Calculated properties

Within optB88-vdW, Au1 Ba2 Pt1 (Amm2, orthorhombic) (under 6 GPa) is found to have a mean atomic volume of 28 Å3/atom.

Within HSE06+D3, Al2 Mg2 Se1 Te4 (P-3m1, trigonal) (uniaxially strained by +1% along [1-100]) (remark: doubtful: the cell may not be fully relaxed) is found to have a mean atomic volume of 28 Å3/atom.

ordered MgSe0.4Te0.6 (R3m, rhombohedral) was studied in PET-MAD-S 1.6 (machine-learned potential), where its ΔH_f equals -1.2 eV per atom.

ordered Ba0.5Sr0.5CaSb (I4mm, tetragonal) was studied in HSE06 hybrid DFT, where its mean atomic volume equals 36 Å3/atom.

wurtzite AlN (P63mc) was studied in PBEsol+D3, where its calculated band gap equals 4.2 eV. As measured, it has a band gap of 6.2 eV (wurtzite, 298 K).

As1 B1 In4 P4 (I-4m2, tetragonal) (under 1 GPa) was studied in DFT (PBEsol), where its lowest q = 0 optical phonon frequency ν_opt (minus sign if imaginary) equals 38.07 cm-1.

Within DFT (PBEsol), ordered Ga0.8Al0.2N (I-4m2, tetragonal) is found to have a mean atomic volume of 11 Å3/atom.

CsAuZnTeSe (C2/m) was studied in rev-vdW-DF2, where its formation energy referenced to the Cmme phases of CsAuZnSe2 and CsAuZnTe2 equals 7.938 meV atom⁻¹.

NbMoGe4 (C2/m) was studied in r2SCAN meta-GGA, where its D_calc equals 8.482 g cm⁻³, its mean NN distance equals 2.718 angstrom, its unit-cell parameter a equals 8.998 angstrom, its cell length b equals 3.346 angstrom, its length of lattice vector c equals 6.717 angstrom and its ∠(a, c) of the conventional cell equals 111.8 deg.

BaSr2CaS4 (P2/m) was studied in PET-MAD-S 1.6+D3(BJ) (machine-learned potential), where its ΔH_f equals -2.5 eV per atom.

Within r2SCAN meta-GGA, Ag5 Hf1 (P4/mmm, tetragonal) is found to have a mean atomic volume of 18 Å3/atom.

Within PET-OMAD-S (machine-learned potential), As1 Ga3 N1 P1 (Imm2, orthorhombic) is found to have a ΔH_f of -0.2 eV per atom.